First-principles data

Compound & Space group & System & Method & Remark & Result \\
\hline
La2AuCuGe2 & P-6m2 & - & hybrid DFT (HSE06) & without LO-TO splitting & top zone-centre optical mode 203 cm⁻¹ \\
AlRh3Sr2 & R-3m, rhombohedral & - & DFT (PBEsol) & - & electron-phonon resistivity at 300 K 26.7 μΩ·cm \\
CS14 & R-3m, rhombohedral & at a pressure of 1.5 GPa & SevenNet-0+D3(BJ) (machine-learned potential) & without LO-TO splitting & top zone-centre optical mode 1371 cm⁻¹ \\
Pd3Pt2 & I4/mmm, tetragonal & +1.5% (110) biaxial strain, out-of-plane dimension fixed & SevenNet-l3i5 (machine-learned potential) & without LO-TO splitting & top zone-centre optical mode 156 cm⁻¹ \\
AgAu2Cu9 & P-3m1 & - & MACE-MPA-0 (machine-learned potential) & - & mean atomic volume 13.6 Å^3/atom \\
Ti5TaC3N3 & P4mm, tetragonal & - & PET-MAD-S 1.6 (machine-learned potential) & - & bulk modulus B 260 GPa \\
ThCa2S4 & Cmmm, orthorhombic & -3% [001] uniaxial strain & r2SCAN+D3(BJ)-ATM & - & total energy per atom referenced to zero strain 7.384 meV atom⁻¹; σ_uniaxial (tensile > 0) -2.916 GPa \\
alpha-hexaboron monoxide & - & at a pressure of 4 GPa & DFT (r2SCAN) & without LO-TO splitting & top zone-centre optical mode 1183 cm⁻¹ \\
MgScZr & I4mm & - & PET-MAD-S 1.6 (machine-learned potential) & - & wavenumber of the lowest-lying optical phonon at the Brillouin zone centre (negative if imaginary) 167.8 cm⁻¹ \\
TaMgN2 & R-3m, rhombohedral & - & PET-MAD-S 1.6 (machine-learned potential) & - & C44 112.5 GPa; ν (Hill average) 0.239; longitudinal wave speed c_L in a polycrystal 6.652 km s⁻¹; shear sound speed (polycrystalline) 3.897 km s⁻¹; θ_D from the mean sound velocity 588.7 K \\
cadmium metaniobate (CdNb2O6) & C2/m, monoclinic & - & RS-DDH & - & calculated direct band gap 5.459 eV \\
GeSnSSe & Cm, monoclinic & - & DFT (LDA) & - & wavenumber of the lowest-lying optical phonon at the Brillouin zone centre (negative if imaginary) 53.77 cm⁻¹ \\
Ta2Zr2VN5 & P-6m2 & - & DFT (PBEsol) & - & electron-phonon resistivity at 300 K 35.2 μΩ·cm \\
Ti3CuN & P63/mmc & - & DFT (PBEsol) & - & mean atomic volume 13.0 Å^3/atom \\
Ti2TaW2N5 & P3m1 & - & DFT (r2SCAN) & - & mean density of states in a window of roughly ±0.2 eV centred on E_F 0.396 states/eV per atom \\
Ba4SeTe3 & Pmmm, orthorhombic & (001) plane strained biaxially by -2.4% & r2SCAN+D4 & - & mean atomic volume 40.5 Å^3/atom \\